Simulation summary

Task: estimate the DFT-r2SCAN result for amorphous hafnium oxide with a PdZr overlayer (remark: a learned potential made the glass; this method failed a lab check: effective work function on HfO₂).
Answer: effective work function (EWF) 3.499 eV